Simulation summary

beta-Ga<sub>2</sub>O<sub>3</sub>, defect pair of substitutional Li on the Ga site and a H interstitial defect (Li<sub>Ga</sub>–H<sub>i</sub>), charge +1, spin 1, on the Ga site with 4 O at a mean 1.84 Å, about Cs symmetry by DD-PBE0 on HSE06 geometries → net spin on all the Ga atoms -0.04 electrons, net spin on all the H atoms 0.00 electrons, net spin on all the Li atoms -0.01 electrons, net spin on all the O atoms 2.05 electrons
ordered Hf<sub>0.5</sub>Zr<sub>0.5</sub>O<sub>2</sub> (space group Pc, No. 7), defect pair of substitutional Ga on the Hf site and substitutional Sc on the Hf site (Ga<sub>Hf</sub>–Sc<sub>Hf</sub>), polar orthorhombic phase, alternating Hf/Zr (001) layers, charge state -1, S = 1/2, approximately C1 symmetry by r2SCAN on HSE06 geometries (remark: this charge is never the stable one) → net spin on all the Ga atoms -0.01 electrons, net spin on all the Hf atoms 0.00 electrons, net spin on all the O atoms 1.03 electrons, net spin on all the Sc atoms -0.01 electrons, net spin on all the Zr atoms -0.02 electrons
zinc-blende GaP (space group F-43m, No. 216), substitutional Ge on the P site (Ge<sub>P</sub>), q = 0, S = 1/2, approximately C1 symmetry by DD-PBE0 on HSE06 geometries (remark: sensitive to the k-mesh) → net spin on all the Ga atoms 0.23 electrons, net spin on all the Ge atoms 0.22 electrons, net spin on all the P atoms 0.55 electrons
alpha-GaN, antisite N on the Ga sublattice (N<sub>Ga</sub>), charge state -2, total spin 1, approximate point group C1 by DD-PBE0 on HSE06 geometries (remark: the state is in doubt; the ground state is unsure) → net spin on all the Ga atoms 0.18 electrons, net spin on all the N atoms 1.82 electrons
InGaZnO<sub>4</sub> (space group P2/m, No. 10), defect pair of substitutional N on the O site and substitutional N on the O site (N<sub>O</sub>–N<sub>O</sub>), row-wise Ga–Zn order, spin-1/2 centre of charge -1, on the O site with bonds to 2 Ga and 2 Zn averaging 2.03 Å and the O site with bonds to 2 Ga and 2 Zn averaging 2.03 Å, symmetry close to C1 by PBEsol on HSE06 geometries → net spin on all the Ga atoms -0.01 electrons, net spin on all the In atoms 0.00 electrons, net spin on all the N atoms 0.74 electrons, net spin on all the O atoms 0.21 electrons, net spin on all the Zn atoms 0.06 electrons
m-ZrO<sub>2</sub>, defect pair of substitutional Ga on the Zr site and substitutional N on the O site (Ga<sub>Zr</sub>–N<sub>O</sub>), defect charge +1, S = 1/2, O position (3 × Zr, d<sub>avg</sub> = 2.09 Å), ~C1 point symmetry by r2SCAN on HSE06 geometries (remark: this charge is never the stable one) → net spin on all the Ga atoms -0.01 electrons, net spin on all the N atoms 0.77 electrons, net spin on all the O atoms 0.23 electrons, net spin on all the Zr atoms 0.00 electrons